A substitutional hafnium impurity at the scandium site (Hf_Sc) (site 3 of 3) in scandium(III) selenide (Sc2Se3) (R-3, #148) (on 1 of 16 sublattice sites) was studied in SCAN+rVV10, where its max. atomic spin moment ms equals 0.154 Bohr magnetons. A film, in (0001) orientation, of Cu2IrMg4 (thickness: approx. 14 Å, indexing: ordered cell, substitution: Cd for outermost Mg) was studied in vdW-DF-cx, where its vacuum work function equals 4.13 eV. Pt4Rh5Ir (P4/mmm, #123) was studied in DFT (PBEsol), where its enthalpy of formation equals -0.02 eV per atom. FeNaCs2Br6 (I4/mmm, #139) was studied in DFT (PBEsol) (remark: not the ground state), where its calculated widest DOS gap near the Fermi level EF equals 0.412 eV and its calculated ε(lowest unoccupied) − ε(highest occupied) equals 0.412 eV. A neutral oxygen vacancy (V_O) (next to 6 Mg) in ZnMg2O3 (P-3m1, #164) (vs. pure elements, 24 atoms/cell) was studied in MACE-MPA-0 (machine-learned potential), where its energy of formation equals 7.36 eV. A neutral Li interstitial in Sr2BeP2 (Cmc21) (30-atom cell) was studied in r2SCAN meta-GGA, where its maximum host-atom displacement equals 0.345 Å. α-BiSeO3Cl was studied in r2SCAN meta-GGA, where its calculated widest DOS gap near the Fermi level EF equals 3.972 eV and its calculated ε(lowest unoccupied) − ε(highest occupied) equals 3.972 eV. Within DD-r2SCANH, Se substituting for O in LiNbO3-type ZnGeO3 (R3c) (1 in 24) is found to have a calculated widest DOS gap near the Fermi level EF of 3.230 eV and a calculated ε(lowest unoccupied) − ε(highest occupied) of 3.230 eV. A substitutional tantalum impurity at the niobium site (Ta_Nb) (4-fold site) in potassium triniobate (KNb3O8) (P2_1/m, #11) (on 1 of 12 sublattice sites) was studied in r2SCAN+D3(BJ), where its calculated widest DOS gap near the Fermi level EF equals 3.054 eV and its calculated ε(lowest unoccupied) − ε(highest occupied) equals 3.054 eV. Measurements on undoped KNb3O8 (Cmcm) find an optical gap of 3.06 eV (solid-state synthesis, photocatalyst powder). A substitutional selenium impurity at the tellurium site (Se_Te) (5-fold site) in CoTaTe2 (P2_1/c, #14) (on 1 of 16 sublattice sites) was studied in rVV10, where its substitution energy equals -0.42 eV. Within MS1, the (110) surface of Zn2CuTa (P4/mmm, #123) (d_slab = 7.9 Å) is found to have a vacuum work function of 4.32 eV. The (110) surface of ZnCa4Sr3 (P4/mmm, #123) (d_slab = 5.5 Å) was studied in r2SCAN meta-GGA, where its density of states N(E) averaged over approximately EF ± 0.2 eV equals 1.153 states/eV per atom. Within DFT-LDA, the (010) surface of AlPt5 (Cmmm, #65) (d_slab = 5.8 Å) is found to have a density of states N(E) averaged over approximately EF ± 0.2 eV of 0.896 states/eV per atom. A neutral lanthanum-on-strontium antisite (La_Sr) in Cu9LaSr2 (C2/m, #12) (supercell of 36 atoms) was studied in r2SCAN meta-GGA, where its average nearest-neighbor outward relaxation at the defect site equals -0.020 Å and its maximum host-atom displacement equals 0.049 Å. The (010) surface of CaO2 (C2/c) (7.1 Å film) was studied in HSE06 hybrid DFT, where its VBM depth below vacuum equals 5.09 eV. Be2MgN2 (P-3m1, #164) was studied in WC (remark: doubtful: it includes the strain energy of another functional's geometry), where its enthalpy of formation equals -1.12 eV per atom. Within DFT (PBEsol), Sr2Sb2O2Te3 (C2/m, #12) is found to have a calculated band-gap energy of 0.25 eV. Within PBEsol+DMFT, Ta2Nb2Ir (Fmmm) is found to have a largest long-lived d-shell local moment in the paramagnetic state of 0.016 Bohr magnetons, a highest instantaneous on-site magnetic moment of the d electrons of 1.718 Bohr magnetons and a quasiparticle mass enhancement 1/Z of 1.041. Within DFT (PBEsol), Sn substituting for As in SrRh6GeAs3 (P-6m2) (1 in 9) is found to have a substitution energy of 0.53 eV. A substitutional phosphorus impurity at the oxygen site (P_O) (6-fold site) in TaCa6O8 (I4/mmm, #139) (on 1 of 16 sublattice sites) was studied in r2SCAN meta-GGA, where its substitution energy equals 5.07 eV. The (110) surface of ScNaCs2H6 (Fm-3m, #225) (d_slab = 9.4 Å) was studied in WC, where its VBM depth below vacuum equals 4.81 eV. Sr substituting for Ca (8-fold site) in Ca3C3Cl2 (Cmcm) (1 in 12) was studied in r2SCAN+D3(BJ)-ATM, where its calculated widest DOS gap near the Fermi level EF equals 1.551 eV and its calculated ε(lowest unoccupied) − ε(highest occupied) equals 1.551 eV. A substitutional bismuth impurity at the selenium site (Bi_Se) (next to 3 Zr) in PtZrSe2Te2 (P3m1, #156) (on 1 of 8 sublattice sites) was studied in rev-vdW-DF2, where its density of states N(E) averaged over approximately EF ± 0.4 eV equals 0.268 states/eV per atom. LaY3Zn3Ga (R3m) was studied in r2SCAN-L (remark: doubtful: it includes the strain energy of another functional's geometry), where its enthalpy of formation equals -0.42 eV per atom. Within r2SCAN meta-GGA, GaPdZr2 (P4/mmm, #123) is found to have an enthalpy of formation of -0.61 eV per atom. S substituting for Se (site 1 of 3) in a sheet of W2Se3Te (8.33% S) was studied in HSE06 hybrid DFT (remark: doubtful), where its VBM depth below vacuum equals 5.46 eV. Within r2SCAN meta-GGA, a substitutional ruthenium impurity at the rhodium site (Ru_Rh) (site 1 of 2) in RhSi3As2 (P1, #1) (on 1 of 6 sublattice sites) is found to have an a-axis length of 5.202 Å, a b-axis lattice constant of 5.714 Å, a c-axis lattice parameter of 7.783 Å, a mean dopant–neighbour distance over the 6 closest atoms of 2.432 Å and a lattice volume change on a per-atom basis of -0.029 %. Within r2SCAN meta-GGA, Sb substituting for Cu in CuBS2 (I-42d) (1 in 8) (remark: doubtful: the cells may differ in a second way, such as a distortion that only some of them made, so their differences needn't come from the stated change) is found to have a mean dopant–neighbour distance over the 4 closest atoms of 2.561 Å. TiZrSe4 (C2/m, #12) was studied in rVV10, where its density of states N(E) averaged over approximately EF ± 0.4 eV equals 0.297 states/eV per atom. Within TM, Nb2Zr2CN3 (R3m, #160) is found to have a density of states N(E) averaged over approximately EF ± 0.2 eV of 0.335 states/eV per atom. Within r2SCAN meta-GGA, the (100) surface of Sn2InY2 (P4/mbm, #127) (d_slab = 7.7 Å) (remark: doubtful) is found to have a density of states N(E) averaged over approximately EF ± 0.2 eV of 0.441 states/eV per atom. Within DFT-LDA, PdRhLaSbAs (P4/nmm, #129) is found to have a density of states N(E) averaged over approximately EF ± 0.4 eV of 0.457 states/eV per atom.